crystal  space group  system  functional  remark  surface energy [J/m^2]  experimental value
cubic NaBiSe2  Fd-3m  (001)-oriented surface, thickness t = 12.1 Å  LDA  doubtful: it includes the strain energy of another functional's geometry  0.39  -
monoclinic MgAl4  C2/m  (001)-oriented surface, thickness t = 6.2 Å  PET-OMAD-S (machine-learned potential)  -  1.15  -
orthorhombic SnSiO4  P2_12_12  (010)-oriented surface, thickness t = 4.9 Å  rigid-ion Morse (force field)  -  1.88  -
Ca2Au2Pb  P4/mbm  (100) surface, 7.8 Å film  PBE  doubtful: it includes the strain energy of another functional's geometry  0.72  -
tetragonal ScInN2  P4/mmm  (110)-oriented surface, thickness t = 9.2 Å  MACE-MPA-0 (machine-learned potential)  -  0.97  -
KF  Fm-3m  (001) surface, 13.6 Å film  r2SCAN  doubtful: it includes the strain energy of another functional's geometry  0.23  -
CaHfO2F2  R3m  (11-20) surface, 5.5 Å film  SevenNet-l3i5 (machine-learned potential)  -  0.62  -
orthorhombic NbPSe  Immm  (100)-oriented surface, thickness t = 3.4 Å  PBE  doubtful: it includes the strain energy of another functional's geometry  0.77  -
MgZn2S2Se  I-4m2  (100) surface, 8.0 Å film  PET-OMat-S (machine-learned potential)  -  0.41  -
orthorhombic MgAl2  Cmmm  (010)-oriented surface, thickness t = 6.3 Å  r2SCAN  doubtful: it includes the strain energy of another functional's geometry  0.91  -
zinc blende AlP  -  (110)-oriented surface, thickness t = 7.8 Å  PBE  -  0.88  -
orthorhombic GaAl4Sb5  Imm2  (100)-oriented surface, thickness t = 4.4 Å  vdW-DF2  doubtful: it includes the strain energy of another functional's geometry  0.44  -
Na2HCl  R-3m  (11-20) surface, 3.7 Å film  PET-MAD-S 1.6 (machine-learned potential)  -  0.31  -
SiC  P3m1  (11-20) surface, 7.7 Å film  Tersoff (force field)  -  2.33  SiC (hexagonal, P63mc): mean surface energy 3 J/m²
InP  -  (110)-oriented surface, thickness t = 8.4 Å  PBE+D3  doubtful: it includes the strain energy of another functional's geometry  0.74  surface energy 0.86 J/m² ((110) face, fracture surface energy)
hexagonal TiSe  P6_3/mmc  (10-10)-oriented surface, thickness t = 11.6 Å  PBEsol  -  1.07  -
orthorhombic ZrTiSi2  Pmc2_1  (010)-oriented surface, thickness t = 15.5 Å  PBE  -  2.27  -
InAlNSb  P3m1  (11-20) surface, 7.8 Å film  optB88-vdW  -  0.31  -
trigonal Bi2Se  P-3m1  (10-10)-oriented surface, thickness t = 3.6 Å  r2SCAN+D3(BJ)-ATM  doubtful: it includes the strain energy of another functional's geometry  0.43  -
trigonal GaAlNAs  P3m1  (11-20)-oriented surface, thickness t = 10.6 Å  LDA  doubtful: it includes the strain energy of another functional's geometry  0.04  -
hcp Ag  P6_3/mmc  (0001)-oriented surface, thickness t = 9.4 Å  PBEsol  -  1.03  Ag (Fm-3m): mean surface energy 1.14 J/m²
orthorhombic LiB2C4  Amm2  (010)-oriented surface, thickness t = 11.8 Å  PBEsol+D3  doubtful: it includes the strain energy of another functional's geometry  4.07  -
trigonal Au3AgIn  P3m1  (11-20)-oriented surface, thickness t = 9.2 Å  PBEsol  doubtful: it includes the strain energy of another functional's geometry  0.81  -
AuCu3-type LaTl3  -  (111)-oriented surface, thickness t = 8.3 Å  PBEsol  -  0.74  -
AgSe  F-43m  (110) surface, 4.2 Å film  MACE-MPA-0 (machine-learned potential)  -  0.19  -
hexagonal TiO2  P6_222  (11-20)-oriented surface, thickness t = 12.4 Å  PBEsol  -  0.69  TiO2 (rutile, P42/mnm): mean surface energy 2.2 J/m² (calorimetry)
orthorhombic PdNiZn2  Pmmm  (110)-oriented surface, thickness t = 4.3 Å  PBE  -  1.22  -
hexagonal Sr3CrN3  P6_3/m  (0001)-oriented surface, thickness t = 7.9 Å  PBEsol  doubtful: it includes the strain energy of another functional's geometry  0.74  -
CsCl-type NiAl  -  (110)-oriented surface, thickness t = 10.1 Å  EAM (force field)  -  1.23  -
hexagonal close-packed Zn  -  (0001)-oriented surface, thickness t = 12.4 Å  MACE-MPA-0 (machine-learned potential)  -  0.32  surface energy 0.575 J/m² (hcp, single crystal, (0001) face, cleavage)
rhombohedral CdSnSbBi  R3m  (11-20)-oriented surface, thickness t = 9.4 Å  PBE+D3(BJ)  doubtful: it includes the strain energy of another functional's geometry  0.53  -
ZrSiC2  P63mc  (11-20) surface, 8.3 Å film  optB88-vdW  doubtful: it includes the strain energy of another functional's geometry  1.42  -